Simulation summary

According to PET-OMAD-S (machine-learned potential), SrPtAl2Si (I4mm) has a formation enthalpy of -0.78 eV/atom. At the DFT-PBEsol level, HfTa<sub>3</sub>Pt<sub>4</sub>Si<sub>4</sub> (Pm) shows a formation enthalpy of -0.87 eV/atom. According to r2SCAN+SOC, Ta3WMo2 (P4/mmm) (remark: doubtful: it includes the strain energy of another functional's geometry) has a formation enthalpy of -0.17 eV/atom. At the vdW-DF2 level, LaPd<sub>4</sub>Al<sub>2</sub> (I4/mmm) shows a formation enthalpy of -0.85 eV/atom. At the DFT-HSE06 level, Pt<sub>4</sub>Se<sub>3</sub>SO<sub>16</sub> (Imm2) shows a formation enthalpy of -0.48 eV/atom. At the MACE-MPA-0 (machine-learned potential) level, Hf<sub>3</sub>Zr<sub>5</sub>C<sub>2</sub>N<sub>2</sub> (C2) shows a formation enthalpy of -0.94 eV/atom. At the DFT-HSE06 level, Al8GaInAs8Sb2 (Pm, monoclinic) shows a formation enthalpy of -0.50 eV/atom. According to MACE-MPA-0 (machine-learned potential), CaZnO<sub>2</sub> (P3<sub>1</sub>21) has a formation enthalpy of -2.25 eV/atom. According to SevenNet-0 (machine-learned potential), Ta<sub>5</sub>Mo (Cmmm) has a formation enthalpy of -0.11 eV/atom. At the DFT-HSE06 level, ZnAl<sub>3</sub> (C2/m) (remark: doubtful: it includes the strain energy of another functional's geometry) shows a formation enthalpy of 0.03 eV/atom. At the DFT-HSE06 level, RbAlSbH (R3m) shows a formation enthalpy of -0.42 eV/atom. At the rev-vdW-DF2 level, Y<sub>2</sub>OI<sub>2</sub> (C2/m) shows a formation enthalpy of -2.24 eV/atom. According to DFT-r2SCAN, Co<sub>2</sub>CuPtNi<sub>3</sub> (P-1) has a formation enthalpy of -0.01 eV/atom. According to SevenNet-0 (machine-learned potential), an isolated sheet of Ni<sub>3</sub>GaTe<sub>2</sub> (P6<sub>3</sub>/mmc) (1-layer slab) (remark: doubtful: it includes the strain energy of another functional's geometry) has a formation enthalpy of -0.31 eV/atom. According to mBEEF, GeTaO3 (C2) has a formation enthalpy of -2.14 eV/atom. At the DFT-r2SCAN level, Ni<sub>4</sub>PdAg<sub>3</sub> (Fmmm) (remark: doubtful: it includes the strain energy of another functional's geometry) shows a formation enthalpy of 0.25 eV/atom. According to SOGGA, an isolated sheet of HMnCl<sub>3</sub> (P-1) (1-layer slab) (remark: not the ground state; doubtful: it includes the strain energy of another functional's geometry) has a formation enthalpy of -0.83 eV/atom. According to DFT-r2SCAN, Sc<sub>4</sub>TaN<sub>5</sub> (Immm) has a formation enthalpy of -2.06 eV/atom. At the PET-OMat-S (machine-learned potential) level, Pd20Ag3Au (I4/mmm) shows a formation enthalpy of -0.02 eV/atom. In experiments on NiSe (phase not stated), the formation enthalpy is -74.893 kJ/mol. At the PET-OMat-S (machine-learned potential) level, NiSe (P-3m1) (remark: doubtful: it includes the strain energy of another functional's geometry) shows a formation enthalpy of -0.26 eV/atom. According to MACE-MPA-0 (machine-learned potential), hexagonal Laves phase MgIr<sub>2</sub> has a formation enthalpy of -0.27 eV/atom. According to DFT-PBEsol, W<sub>3</sub>Ag (Immm) has a formation enthalpy of 0.54 eV/atom. According to MACE-MPA-0 (machine-learned potential), Sc2Al3Ge2 (C2/m) has a formation enthalpy of -0.47 eV/atom. At the r2SCAN+SOC level, V5Mo4Rh (P4/mmm) (remark: doubtful: it includes the strain energy of another functional's geometry) shows a formation enthalpy of -0.18 eV/atom.